{"compound": "HfZrO₄", "space_group": "No. 7", "system": "gallium dopant on a hafnium site adjacent to a tantalum dopant on a hafnium site, polar orthorhombic phase, Hf and Zr in alternate (001) planes, charge -1, spin 1/2, about C1 symmetry, nucleus: O with 1 Ga at 2.06 Å, 2 Zr at 2.16 to 2.29 Å and 1 Ta at 2.25 Å, 2.25 Å from the atom with the most spin", "method": "HSE", "isotropic ¹⁷O hyperfine coupling a [MHz]": -0.06, "axial ¹⁷O hyperfine coupling b (A∥ = a + 2b) [MHz]": -3.88, "quadrupole coupling eQVzz/h of ¹⁷O [MHz]": -2.16, "field-gradient asymmetry η": 0.09, "net spin on the atom (in its Voronoi cell) [electrons]": 0.036, "net p spin on the atom (in its PAW sphere) [electrons]": 0.009}
{"compound": "MgO", "system": "iron dopant on a magnesium site, charge +2, spin 2, about D4h symmetry, nucleus: O with 1 Fe at 1.90 Å and 5 Mg at 2.14 to 2.39 Å, 1.9 Å from the atom with the most spin, mean of 4 alike", "method": "PBEsol on HSE06 geometries", "isotropic ¹⁷O hyperfine coupling a [MHz]": -4.16, "axial ¹⁷O hyperfine coupling b (A∥ = a + 2b) [MHz]": 2.08, "quadrupole coupling eQVzz/h of ¹⁷O [MHz]": -4.18, "net spin on the atom (in its Voronoi cell) [electrons]": 0.080}
{"compound": "monoclinic Ga₂O₃", "system": "beryllium dopant on a gallium site adjacent to a magnesium dopant on a gallium site, charge -1, spin 1/2, on the Ga site with 4 O at a mean 1.84 Å and the Ga site with 6 O at a mean 2.00 Å, about C1 symmetry, nucleus: O with 1 Be at 1.73 Å, 1 Ga at 1.91 Å and 1 Mg at 2.17 Å, with the most spin", "method": "HSE", "isotropic ¹⁷O hyperfine coupling a [MHz]": -56.6, "axial ¹⁷O hyperfine coupling b (A∥ = a + 2b) [MHz]": -127, "quadrupole coupling eQVzz/h of ¹⁷O [MHz]": -12.6, "field-gradient asymmetry η": 0.37, "net spin on the atom (in its Voronoi cell) [electrons]": 0.833, "net s spin on the atom (in its PAW sphere) [electrons]": 0.013}
{"compound": "hafnon (HfSiO₄)", "system": "fluorine dopant on an oxygen site adjacent to an oxygen monovacancy, charge 0, spin 1/2, about Cs symmetry, nucleus: O with 1 Si at 1.69 Å and 2 Hf at 2.11 to 2.25 Å, 1.69 Å from the atom with the most spin, mean of 2 alike", "method": "r2SCAN on HSE06 geometries", "remark": "this charge is never the stable one; in a test radical the isotropic part was over 25% off the all-electron value", "isotropic ¹⁷O hyperfine coupling a [MHz]": -6.27, "axial ¹⁷O hyperfine coupling b (A∥ = a + 2b) [MHz]": -3.26}
{"compound": "alpha-Al₂O₃", "space_group": "No. 167", "system": "fluorine dopant on an oxygen site adjacent to a fluorine dopant on an oxygen site, charge -1, spin 1/2, about C1 symmetry, nucleus: O with 4 Al at 1.80 to 2.06 Å, 2.97 Å from the atom with the most spin", "method": "DD-PBE0 on HSE06 geometries", "remark": "this charge is never the stable one", "isotropic ¹⁷O hyperfine coupling a [MHz]": -86.7, "axial ¹⁷O hyperfine coupling b (A∥ = a + 2b) [MHz]": -8.17, "net spin on the atom (in its Voronoi cell) [electrons]": 0.065}
{"compound": "α-quartz GeO₂", "system": "yttrium dopant on a germanium site, charge +2, spin 3/2, about C1 symmetry, nucleus: O with 1 Ge at 1.79 Å, with the most spin", "method": "r2SCAN on HSE06 geometries", "remark": "a lower, rearranged state exists; a state with opposed spins is lower; the ground state is unsure; in a test radical the isotropic part was over 25% off the all-electron value", "isotropic ¹⁷O hyperfine coupling a [MHz]": -34.2, "axial ¹⁷O hyperfine coupling b (A∥ = a + 2b) [MHz]": -43.8}
{"compound": "polar orthorhombic HfO₂", "space_group": "No. 29", "system": "magnesium dopant on a hafnium site adjacent to a tantalum dopant on a hafnium site, charge -2, spin 1/2, about C1 symmetry, nucleus: O with 3 Hf at 2.11 to 2.20 Å and 1 Ta at 2.24 Å, 2.24 Å from the atom with the most spin", "method": "DD-PBE0 on HSE06 geometries", "remark": "the electron may be partly the host's own", "isotropic ¹⁷O hyperfine coupling a [MHz]": -0.28, "axial ¹⁷O hyperfine coupling b (A∥ = a + 2b) [MHz]": -3.96, "quadrupole coupling eQVzz/h of ¹⁷O [MHz]": -0.84, "net spin on the atom (in its Voronoi cell) [electrons]": 0.041}
{"compound": "zinc-blende InP", "space_group": "F-43m", "system": "O on P's site next to O on P's site, charge +1, spin 1/2, about Cs symmetry, nucleus: O with 3 In at 2.21 Å, part of the defect, 3.05 Å from the atom with the most spin", "method": "PBEsol on HSE06 geometries", "remark": "this charge is never the stable one", "isotropic ¹⁷O hyperfine coupling a [MHz]": -42.2, "axial ¹⁷O hyperfine coupling b (A∥ = a + 2b) [MHz]": -4.87, "quadrupole coupling eQVzz/h of ¹⁷O [MHz]": 4.61, "net spin on the atom (in its Voronoi cell) [electrons]": 0.053}
{"compound": "zircon-type ZrSiO₄", "system": "aluminum dopant on a silicon site adjacent to an oxygen monovacancy, charge 0, spin 1/2, about Cs symmetry, nucleus: O with 1 Al at 1.72 Å and 2 Zr at 2.05 to 2.22 Å, 1.72 Å from the atom with the most spin, mean of 2 alike", "method": "HSE", "isotropic ¹⁷O hyperfine coupling a [MHz]": -13.7, "axial ¹⁷O hyperfine coupling b (A∥ = a + 2b) [MHz]": -3.53, "quadrupole coupling eQVzz/h of ¹⁷O [MHz]": 1.56, "field-gradient asymmetry η": 0.14, "net spin on the atom (in its Voronoi cell) [electrons]": 0.022, "net s spin on the atom (in its PAW sphere) [electrons]": 0.002}
{"compound": "cubic Y₂O₃", "system": "zinc dopant on an yttrium site, charge +2, spin 3/2, on the Y site with 6 O at a mean 2.28 Å, about C3 symmetry, nucleus: O with 4 Y at 2.26 to 2.31 Å, 2.82 Å from the atom with the most spin, mean of 3 alike", "method": "r2SCAN on HSE06 geometries", "remark": "a lower, rearranged state exists; the ground state is unsure; in a test radical the isotropic part was over 25% off the all-electron value", "isotropic ¹⁷O hyperfine coupling a [MHz]": -1.85, "axial ¹⁷O hyperfine coupling b (A∥ = a + 2b) [MHz]": -2.41}
{"compound": "rutile TiO₂", "system": "aluminum dopant on a titanium site adjacent to a magnesium dopant on a titanium site, charge 0, spin 1/2, about C1 symmetry, nucleus: O with 1 Ti at 1.80 Å, 1 Al at 1.85 Å and 1 Mg at 2.04 Å, 2.5 Å from the atom with the most spin", "method": "HSE", "remark": "a lower, rearranged state exists", "isotropic ¹⁷O hyperfine coupling a [MHz]": 1.86, "axial ¹⁷O hyperfine coupling b (A∥ = a + 2b) [MHz]": -5.19, "quadrupole coupling eQVzz/h of ¹⁷O [MHz]": 1.68, "field-gradient asymmetry η": 0.49, "net spin on the atom (in its Voronoi cell) [electrons]": 0.030, "net p spin on the atom (in its PAW sphere) [electrons]": 0.027}
{"compound": "quartz (SiO₂)", "space_group": "No. 154", "system": "gallium dopant on a silicon site adjacent to an interstitial copper atom, charge -1, spin 1/2, about C1 symmetry, nucleus: O with 2 Si at 1.60 to 1.72 Å and 1 Cu at 2.29 Å, 2.29 Å from the atom with the most spin", "method": "HSE", "remark": "this charge is never the stable one", "isotropic ¹⁷O hyperfine coupling a [MHz]": -187, "axial ¹⁷O hyperfine coupling b (A∥ = a + 2b) [MHz]": -21.3, "quadrupole coupling eQVzz/h of ¹⁷O [MHz]": -4.74, "field-gradient asymmetry η": 0.29, "net spin on the atom (in its Voronoi cell) [electrons]": 0.144, "net s spin on the atom (in its PAW sphere) [electrons]": 0.020}
{"compound": "rutile SnO2", "space_group": "P42/mnm", "system": "Co on Sn's site, charge 0, spin 1/2, about D2h symmetry, nucleus: O with 1 Co at 1.92 Å and 2 Sn at 2.11 Å, 1.92 Å from the atom with the most spin, mean of 2 alike", "method": "DD-PBE0 on HSE06 geometries", "isotropic ¹⁷O hyperfine coupling a [MHz]": -2.11, "axial ¹⁷O hyperfine coupling b (A∥ = a + 2b) [MHz]": -11.9, "quadrupole coupling eQVzz/h of ¹⁷O [MHz]": 7.47, "net spin on the atom (in its Voronoi cell) [electrons]": 0.006}
{"compound": "Si2N2O", "space_group": "Cmc21", "system": "C on N's site next to O on N's site, charge +1, spin 1/2, about C1 symmetry, nucleus: O with 2 Si at 1.62 Å, 2.82 Å from the atom with the most spin", "method": "HSE", "isotropic ¹⁷O hyperfine coupling a [MHz]": -5.23, "axial ¹⁷O hyperfine coupling b (A∥ = a + 2b) [MHz]": -3.50, "quadrupole coupling eQVzz/h of ¹⁷O [MHz]": -5.18, "field-gradient asymmetry η": 0.13, "net spin on the atom (in its Voronoi cell) [electrons]": 0.020, "net s spin on the atom (in its PAW sphere) [electrons]": 0.001}
{"compound": "A-La₂O₃", "system": "yttrium dopant on a lanthanum site adjacent to an interstitial hydrogen atom, charge 0, spin 1/2, about Cs symmetry, nucleus: O with 4 La at 2.36 to 2.44 Å and 1 H at 2.45 Å, 2.45 Å from the atom with the most spin, mean of 2 alike", "method": "HSE", "remark": "this charge is never the stable one", "isotropic ¹⁷O hyperfine coupling a [MHz]": -12.1, "axial ¹⁷O hyperfine coupling b (A∥ = a + 2b) [MHz]": -10.3, "quadrupole coupling eQVzz/h of ¹⁷O [MHz]": -0.48, "field-gradient asymmetry η": 0.70, "net spin on the atom (in its Voronoi cell) [electrons]": 0.057, "net s spin on the atom (in its PAW sphere) [electrons]": 0.002}
{"compound": "tetragonal SrTiO₃", "space_group": "No. 140", "system": "tungsten dopant on a titanium site, charge +1, spin 1/2, about C1 symmetry, nucleus: O with 1 W at 1.94 Å, 1 Ti at 2.03 Å and 2 Sr at 2.73 to 2.77 Å, 1.94 Å from the atom with the most spin", "method": "PBEsol on HSE06 geometries", "remark": "some of the distortion may be the host's own", "isotropic ¹⁷O hyperfine coupling a [MHz]": 1.39, "axial ¹⁷O hyperfine coupling b (A∥ = a + 2b) [MHz]": -2.70, "quadrupole coupling eQVzz/h of ¹⁷O [MHz]": -1.11, "net spin on the atom (in its Voronoi cell) [electrons]": 0.025}